First-principles data

monoclinic nickel metavanadate (C2/c, No. 15), at 600 K by r²SCAN+U => intragranular κ_lat along the a axis (grain size 100 nm) 1.6 W/m·K, κ_L along b in a single 100 nm grain 1.6 W/m·K, lattice contribution to the thermal conductivity along c within one grain of size 100 nm 2.4 W/m·K
triclinic Ba3O18P4V2 (P-1, No. 2), at 300 K by r²SCAN => intragranular κ_lat along the a axis (grain size 100 nm) 1.5 W/m·K, κ_L along b in a single 100 nm grain 0.83 W/m·K, lattice contribution to the thermal conductivity along c within one grain of size 100 nm 0.81 W/m·K
rhombohedral hafnium diselenide (R-3m, No. 166), at 300 K by r²SCAN+rVV10 => intragranular κ_lat along the a axis (grain size 100 nm) 6.1 W/m·K, κ_L along b in a single 100 nm grain 6.1 W/m·K, lattice contribution to the thermal conductivity along c within one grain of size 100 nm 0.99 W/m·K
tetragonal Br2CuO2Sr2 (I4/mmm, No. 139), at 600 K by r²SCAN+rVV10 => intragranular κ_lat along the a axis (grain size 100 nm) 2.3 W/m·K, κ_L along b in a single 100 nm grain 2.3 W/m·K, lattice contribution to the thermal conductivity along c within one grain of size 100 nm 0.51 W/m·K
orthorhombic AgNa2Sb (Cmcm, No. 63), at 300 K by r²SCAN+rVV10 => intragranular κ_lat along the a axis (grain size 100 nm) 0.81 W/m·K, κ_L along b in a single 100 nm grain 0.82 W/m·K, lattice contribution to the thermal conductivity along c within one grain of size 100 nm 1.5 W/m·K
rhombohedral manganese metastannate (R3c, No. 161), at 600 K by r²SCAN+U => intragranular κ_lat along the a axis (grain size 100 nm) 3.6 W/m·K, κ_L along b in a single 100 nm grain 3.6 W/m·K, lattice contribution to the thermal conductivity along c within one grain of size 100 nm 3.6 W/m·K
monoclinic CaIrO6Sr2 (P2_1/c, No. 14), at 300 K by r²SCAN => intragranular κ_lat along the a axis (grain size 100 nm) 2.2 W/m·K, κ_L along b in a single 100 nm grain 2.0 W/m·K, lattice contribution to the thermal conductivity along c within one grain of size 100 nm 2.3 W/m·K
tetragonal Ag4Te4Ti (I-42m, No. 121), at 300 K by r²SCAN+rVV10 => intragranular κ_lat along the a axis (grain size 100 nm) 0.49 W/m·K, κ_L along b in a single 100 nm grain 0.49 W/m·K, lattice contribution to the thermal conductivity along c within one grain of size 100 nm 0.32 W/m·K
SrGeSe2 (Pmc21), at 300 K by r²SCAN+rVV10 => intragranular κ_lat along the a axis (grain size 100 nm) 2.5 W/m·K, κ_L along b in a single 100 nm grain 1.9 W/m·K, lattice contribution to the thermal conductivity along c within one grain of size 100 nm 1.2 W/m·K
monoclinic Bi2CuO6Pt (P2_1/c, No. 14), at 600 K by r²SCAN => intragranular κ_lat along the a axis (grain size 100 nm) 2.9 W/m·K, κ_L along b in a single 100 nm grain 2.2 W/m·K, lattice contribution to the thermal conductivity along c within one grain of size 100 nm 2.0 W/m·K
monoclinic bismuth diselenide (C2/m, No. 12), at 600 K by r²SCAN+rVV10 => intragranular κ_lat along the a axis (grain size 100 nm) 0.48 W/m·K, κ_L along b in a single 100 nm grain 0.97 W/m·K, lattice contribution to the thermal conductivity along c within one grain of size 100 nm 0.56 W/m·K
Ca2HfTiO6 (P21/c), at 600 K by r²SCAN => intragranular κ_lat along the a axis (grain size 100 nm) 2.2 W/m·K, κ_L along b in a single 100 nm grain 2.1 W/m·K, lattice contribution to the thermal conductivity along c within one grain of size 100 nm 2.1 W/m·K
monoclinic AsCuO4Tl (C2/c, No. 15), at 600 K by r²SCAN => intragranular κ_lat along the a axis (grain size 100 nm) 0.65 W/m·K, κ_L along b in a single 100 nm grain 0.90 W/m·K, lattice contribution to the thermal conductivity along c within one grain of size 100 nm 0.49 W/m·K
Sr2GaGeN (P21/m), at 300 K by r²SCAN => intragranular κ_lat along the a axis (grain size 100 nm) 2.3 W/m·K, κ_L along b in a single 100 nm grain 4.1 W/m·K, lattice contribution to the thermal conductivity along c within one grain of size 100 nm 1.6 W/m·K
monoclinic MnO8V3 (Cm, No. 8), at 300 K by r²SCAN+U => intragranular κ_lat along the a axis (grain size 100 nm) 3.1 W/m·K, κ_L along b in a single 100 nm grain 4.4 W/m·K, lattice contribution to the thermal conductivity along c within one grain of size 100 nm 2.2 W/m·K
MnFe2F6 (P42/mnm), at 300 K by r²SCAN+U => intragranular κ_lat along the a axis (grain size 100 nm) 4.8 W/m·K, κ_L along b in a single 100 nm grain 4.8 W/m·K, lattice contribution to the thermal conductivity along c within one grain of size 100 nm 6.5 W/m·K
monoclinic AlO4Ru (P2_1/c, No. 14), at 300 K by r²SCAN => intragranular κ_lat along the a axis (grain size 100 nm) 13 W/m·K, κ_L along b in a single 100 nm grain 13 W/m·K, lattice contribution to the thermal conductivity along c within one grain of size 100 nm 16 W/m·K
monoclinic GaLaSe2 (Cm, No. 8), at 300 K by r²SCAN+rVV10 => intragranular κ_lat along the a axis (grain size 100 nm) 1.6 W/m·K, κ_L along b in a single 100 nm grain 1.8 W/m·K, lattice contribution to the thermal conductivity along c within one grain of size 100 nm 1.6 W/m·K
monoclinic MnO6Si2Zn (C2/c, No. 15), at 300 K by r²SCAN+U => intragranular κ_lat along the a axis (grain size 100 nm) 2.8 W/m·K, κ_L along b in a single 100 nm grain 2.6 W/m·K, lattice contribution to the thermal conductivity along c within one grain of size 100 nm 5.9 W/m·K
trigonal BaFeO6Rh (P312, No. 149), at 300 K by r²SCAN+U => intragranular κ_lat along the a axis (grain size 100 nm) 5.6 W/m·K, κ_L along b in a single 100 nm grain 5.6 W/m·K, lattice contribution to the thermal conductivity along c within one grain of size 100 nm 2.2 W/m·K
monoclinic Cs2F6MnNa (C2/m, No. 12), at 300 K by r²SCAN+U => intragranular κ_lat along the a axis (grain size 100 nm) 0.91 W/m·K, κ_L along b in a single 100 nm grain 0.90 W/m·K, lattice contribution to the thermal conductivity along c within one grain of size 100 nm 0.84 W/m·K
monoclinic lutetium oxide, at 600 K by r²SCAN => intragranular κ_lat along the a axis (grain size 100 nm) 1.9 W/m·K, κ_L along b in a single 100 nm grain 2.6 W/m·K, lattice contribution to the thermal conductivity along c within one grain of size 100 nm 1.9 W/m·K
tetragonal praseodymium oxytelluride (I4/mmm, No. 139), at 300 K by r²SCAN => intragranular κ_lat along the a axis (grain size 100 nm) 7.2 W/m·K, κ_L along b in a single 100 nm grain 7.2 W/m·K, lattice contribution to the thermal conductivity along c within one grain of size 100 nm 2.1 W/m·K
trigonal CN2O2Sm2 (P-3m1, No. 164), at 300 K by r²SCAN => intragranular κ_lat along the a axis (grain size 100 nm) 7.5 W/m·K, κ_L along b in a single 100 nm grain 7.5 W/m·K, lattice contribution to the thermal conductivity along c within one grain of size 100 nm 3.7 W/m·K
hexagonal As2CaO6 (P6_3/mcm, No. 193), at 300 K by r²SCAN => intragranular κ_lat along the a axis (grain size 100 nm) 14 W/m·K, κ_L along b in a single 100 nm grain 14 W/m·K, lattice contribution to the thermal conductivity along c within one grain of size 100 nm 5.2 W/m·K
CaAg2P4O12 (P4/nbm), at 600 K by r²SCAN => intragranular κ_lat along the a axis (grain size 100 nm) 1.2 W/m·K, κ_L along b in a single 100 nm grain 1.2 W/m·K, lattice contribution to the thermal conductivity along c within one grain of size 100 nm 1.1 W/m·K
monoclinic As2FeO6 (C2/m, No. 12), at 600 K by r²SCAN+U => intragranular κ_lat along the a axis (grain size 100 nm) 7.9 W/m·K, κ_L along b in a single 100 nm grain 7.5 W/m·K, lattice contribution to the thermal conductivity along c within one grain of size 100 nm 3.4 W/m·K
W3MoSe4S4 (P-6m2), at 600 K by r²SCAN+rVV10 => intragranular κ_lat along the a axis (grain size 100 nm) 23 W/m·K, κ_L along b in a single 100 nm grain 23 W/m·K, lattice contribution to the thermal conductivity along c within one grain of size 100 nm 0.27 W/m·K
monoclinic BaGa2Mg2N4 (Cm, No. 8), at 300 K by r²SCAN => intragranular κ_lat along the a axis (grain size 100 nm) 3.4 W/m·K, κ_L along b in a single 100 nm grain 7.2 W/m·K, lattice contribution to the thermal conductivity along c within one grain of size 100 nm 3.2 W/m·K
tetragonal As2CaF2Fe2Sr (P4mm, No. 99), at 300 K by r²SCAN => intragranular κ_lat along the a axis (grain size 100 nm) 4.8 W/m·K, κ_L along b in a single 100 nm grain 4.8 W/m·K, lattice contribution to the thermal conductivity along c within one grain of size 100 nm 2.2 W/m·K
orthorhombic F5NSr4 (Immm, No. 71), at 300 K by r²SCAN => intragranular κ_lat along the a axis (grain size 100 nm) 3.9 W/m·K, κ_L along b in a single 100 nm grain 2.0 W/m·K, lattice contribution to the thermal conductivity along c within one grain of size 100 nm 1.6 W/m·K
monoclinic InSSb (Cm, No. 8), at 600 K by r²SCAN+rVV10 => intragranular κ_lat along the a axis (grain size 100 nm) 1.1 W/m·K, κ_L along b in a single 100 nm grain 2.2 W/m·K, lattice contribution to the thermal conductivity along c within one grain of size 100 nm 0.65 W/m·K